Simulation summary

We ran r²SCAN on one N atom replacing one O atom in amorphous In-Ga-Zn oxide (In:Ga:Zn atomic ratio 3:1:1) (O site, pre-defect bonds to In of 2.06/2.06/2.17 Å, EF = EC, vs. ½N2 and ½O2) (remark: a learned potential made the glass; not checked against measurements, and a related check on crystals missed; a single hole may be bound too weakly; one site in one model) and found that its formation energy at charge 0 is 4.24 eV.
We ran RPBE//rev-vdW-DF2 on NH2 adsorbed on (112)-oriented, Si-terminated tetragonal MoSi2 after predeposition of 16.9 Si atoms per nm² (periodic surface cell of 1.24 square nanometres) (remark: the same calculation in rev-vdW-DF2 missed its lab check on clean surfaces; the surface itself rearranges; the layer rearranges into a lower form than its reference; the layer has a lower arrangement that the search missed) and found that its E_form using NH3 gas and H2 gas as references is -0.72 eV and its change in adsorbate binding energy from the clean surface (positive = weakened, negative = strengthened) is -0.02 eV.
When an interstitial O2 molecule in amorphous In-Ga-Zn oxide (In:Ga:Zn = 1:1:2) (void-adjacent site where it sits as triplet O2 in charge state 0, neither O bonded to a metal, EF at the CBM, relative to O2 gas) is calculated with DD-PBE0 (remark: a learned potential made the glass; not checked against measurements, and a related check on crystals missed; without dispersion; one site in one model; includes a lasting rearrangement of the glass), the formation energy at charge -2 is -1.63 eV.
We ran r2SCAN+rVV10//rev-vdW-DF2 on SiF2CH3 on the mixed nickel/silicon-terminated NiSi (111) surface (remark: the same calculation in rev-vdW-DF2 missed its lab check) and found that its reaction energy of formation from gaseous CH4, SiH4, HF and H2 is -3.51 eV.
When cyclo-CCHCH(O)CHCHCH_ads at the Mo(110) surface is calculated with r2SCAN+rVV10//rev-vdW-DF2 (remark: the same calculation in rev-vdW-DF2 missed its lab check; some starts fell apart, so it may be short-lived), the formation energy (gas-phase references: H2O, CH4, H2) is 4.93 eV.
When Ir(cyclo[C(CH2)CHCHCHCH])(chd) adsorbed on Ir(111) (chd: 1,3-cyclohexadiene) is calculated with RPBE//rev-vdW-DF2 (remark: the same calculation in rev-vdW-DF2 missed its lab check), the formation energy relative to Ir(s), CH4(g) and H2(g) is 14.22 eV.
We ran r2SCAN+rVV10//rev-vdW-DF2 on BHOH adsorbed on Ru(0001) (remark: the same calculation in rev-vdW-DF2 missed its lab check; a bond is so stretched that an adsorbate may be little more than its pieces) and found that its formation energy (gas-phase references: BH3, H2O, H2) is -3.38 eV.
When the CNH2/HfSi(210) adsorption system (Si-terminated surface, crystal axes chosen so that b < c < a) is calculated with RPBE//rev-vdW-DF2 (remark: the same calculation in rev-vdW-DF2 missed its lab check), the formation energy (gas-phase references: CH4, NH3, H2) is 1.98 eV.
When adsorbed CCHCO on Rh(211) is calculated with optB88-vdW//rev-vdW-DF2 (remark: the same calculation in rev-vdW-DF2 missed its lab check), the formation energy (gas-phase references: CH4, H2O, H2) is 3.19 eV.
We ran RPBE//rev-vdW-DF2 on CHNH2 adsorbed on Si-terminated TiSi(210) (axes b < c < a) (remark: the same calculation in rev-vdW-DF2 missed its lab check) and found that its formation energy (gas-phase references: CH4, NH3, H2) is 1.49 eV.
When cyclo[CCHCHCHCHCH] adsorbed on Si-terminated C49-TiSi2(021) (axes a < c < b) is calculated with rev-vdW-DF2 (remark: this method missed its lab check), the E_form using CH4 gas and H2 gas as references is 5.92 eV.
When Ti(CH3CH(CH3)O)3(CH3C(CH3)O) adsorbed on Al-terminated Al3Ti(110) is calculated with rev-vdW-DF2 (remark: this method missed its lab check), the formation energy referenced to solid Ti and gas-phase CH4, H2O and H2 is 1.72 eV.
When interstitial O near the interface of HfO2/SiO2 on Si(001) (0.6 Å into the Si from interface 1, the upper (001) face of Si against SiO2, bonded to 2 Si at charge 0, bonded to 2 Si at charge -2, Fermi level at the VBM of Si, against O2 molecules) is calculated with HSE06 (remark: one site in one model; not checked against measurements), the formation energy of the defect with charge q = -1 is -0.05 eV and the formation energy of the defect with charge q = -2 is 0.72 eV.
When a substitutional chlorine impurity (Cl_O) in an amorphous oxide of In and Zn in the atomic ratio 1:2 (O site, pre-defect bonds 1.95/2.03 Å to Zn and 2.12/2.51 Å to In, EF = EC, vs. ½Cl2 and ½O2) is calculated with r²SCAN (remark: a learned potential made the glass; not checked against measurements; one site in one model; in a larger cell the conduction band may take its electrons; includes a lasting rearrangement of the glass), the formation energy at charge -1 is 2.54 eV.
We ran r2SCAN+rVV10//rev-vdW-DF2 on CH3CH(ads) on NbSi2(10-12) with Si termination (remark: the same calculation in rev-vdW-DF2 missed its lab check) and found that its E_form using CH4 gas and H2 gas as references is 1.19 eV.
When a substitutional fluorine impurity (F_O) in an amorphous oxide of In and Ga in the atomic ratio 1:5 (O site, pre-defect bonds to Ga of 1.85/1.85/1.89 Å, EF = EC, vs. ½F2 and ½O2) is calculated with HISS (remark: a learned potential made the glass; not checked against measurements; one site in one model), the formation energy at charge +1 is 0.61 eV.
When nitrogen substituting for oxygen in amorphous In2O3 (O site, pre-defect bonds to In of 2.04/2.05/2.10 Å, EF = EC, vs. ½N2 and ½O2) is calculated with HISS (remark: a learned potential made the glass; not checked against measurements, and a related check on crystals missed; a single hole may be bound too weakly; one site in one model; may include the glass's own relaxation), the formation energy at charge 0 is 4.62 eV.
When a single H2O inserted into amorphous In-Ga-Zn oxide (2:3:1 cation ratio) as an intact molecule or an OH pair (at a site beside a void where it rests at charge 0 as two hydroxyls, with O bonded to In at 2.09 Å, In at 2.21 Å, and O bonded to Zn at 1.94 Å, In at 2.14 Å, Fermi level at the conduction band minimum, against water vapour) is calculated with HSE06 (relaxed in HSE06) (remark: a learned potential made the glass; not checked against measurements, and a related check on crystals missed; without dispersion; one site in one model), the formation energy at charge 0 is -0.72 eV.
When atomic O adsorbed on Sc/Si-terminated ScSi(010) (axes c < a < b) is calculated with RPBE//rev-vdW-DF2 (remark: the same calculation in rev-vdW-DF2 missed its lab check; the program warned about an electronic state), the E_form using H2O gas and H2 gas as references is -1.31 eV.
We ran optB88-vdW//rev-vdW-DF2 on Mo(CH3C(CH2)(CH3)N) adsorbed on Si-terminated Mo5Si3(110) (remark: the same calculation in rev-vdW-DF2 missed its lab check) and found that its formation energy referenced to solid Mo and gas-phase CH4, NH3 and H2 is 3.15 eV.
We ran HSE06 on V_Si near the interface of Si0.5Ge0.5 grown pseudomorphically on Si(001) (3.4 Å into the Si from interface 1, at a site bonded to 4 Si, Fermi level at the VBM of Si0.5Ge0.5, against Si) (remark: one site in one model; not checked against measurements) and found that its formation energy of the defect with charge q = +2 is 4.87 eV, its formation energy of the defect with charge q = +1 is 4.46 eV, its formation energy of the defect with charge q = 0 is 4.15 eV and its formation energy of the defect with charge q = -2 is 4.71 eV.
We ran rev-vdW-DF2 on SiCl2CH3 adsorbed on Si-terminated TaSi2(10-12) (remark: this method missed its lab check) and found that its reaction energy of formation from gaseous CH4, SiH4, HCl and H2 is -2.27 eV.
We ran r²SCAN on a substitutional fluorine impurity (F_O) in an amorphous oxide of In and Zn in the atomic ratio 1:5 (mean over sites, Fermi level at the conduction band minimum, against ½F2 and ½O2) (remark: a learned potential made the glass; not checked against measurements; some of its traps are shallow in r2SCAN, and may ionise in a larger cell) and found that its formation energy at charge -1 is 0.88 eV.
When a substitutional fluorine impurity (F_O) in an amorphous oxide of In and Zn in the atomic ratio 1:3 (oxygen position formerly bound to indium at 2.08, 2.11 and 2.35 Å and zinc at 2.15 Å, Fermi level at the bottom of the conduction band, relative to half a molecule each of F2 and O2) is calculated with HISS (remark: a learned potential made the glass; not checked against measurements; one site in one model), the formation energy at charge +1 is -1.09 eV and the formation energy at charge -1 is 1.91 eV.
We ran HISS on O at an interstitial site in amorphous Ga-Zn oxide (Ga:Zn = 1:5 at. ratio) (site relaxing to a peroxide at q = 0, first O: d(O–Ga) = 1.94 Å, d(O–Zn) = 2.05, 2.23 Å, second O: d(O–Zn) = 1.97, 2.14 Å, EF = E_CBM, μ_O = ½E(O2)) (remark: a learned potential made the glass; not checked against measurements, and a related check on crystals missed; a single hole may be bound too weakly; one site in one model; a lower form of another sort isn't counted) and found that its formation energy at charge -1 is -0.42 eV.
When Ta(C2H4)Br4(ads) on Al3Ta(110) with Al termination is calculated with RPBE//rev-vdW-DF2 (remark: the same calculation in rev-vdW-DF2 missed its lab check), the formation energy referenced to solid Ta and gas-phase HBr, CH4 and H2 is -1.37 eV.
We ran rev-vdW-DF2 on adsorbed SiH2Cl on W(110) (remark: this method missed its lab check; some starts fell apart, so it may be short-lived) and found that its formation energy (gas-phase references: SiH4, HCl, H2) is -3.15 eV.
We ran rev-vdW-DF2 on AlH(EtCp) adsorbed on Al/Ni-terminated NiAl(110) (remark: this method missed its lab check; some starts fell apart, so it may be short-lived) and found that its formation energy relative to Al(s), CH4(g) and H2(g) is 5.63 eV.
When adsorbed CNC(CH2)NC on Co(0001) is calculated with RPBE//rev-vdW-DF2 (remark: the same calculation in rev-vdW-DF2 missed its lab check), the formation energy (gas-phase references: CH4, NH3, H2) is 8.05 eV.
When Ni(CH2CHCH2)(ads) on NiSi2(111) with Si termination is calculated with RPBE//rev-vdW-DF2 (remark: the same calculation in rev-vdW-DF2 missed its lab check), the formation energy relative to Ni(s), CH4(g) and H2(g) is 2.46 eV.
When MoO(NH3)(OH) adsorbed on the Mo/N-terminated (001) surface of β-Mo2N is calculated with optB88-vdW//rev-vdW-DF2 (remark: the same calculation in rev-vdW-DF2 missed its lab check), the formation energy referenced to solid Mo and gas-phase NH3, H2O and H2 is -3.25 eV.
When Cl on O's site in amorphous In-Ga-Zn oxide (In:Ga:Zn = 2:1:2) (at an O site originally bonded to Zn at 1.98 Å, In at 2.08 Å, In at 2.09 Å, Fermi level at the conduction band minimum, against ½Cl2 and ½O2) is calculated with HSE06 (remark: a learned potential made the glass; not checked against measurements; one site in one model; the ion has left its site, so it's more like an interstitial near a neutral vacancy), the formation energy at charge -1 is 2.13 eV.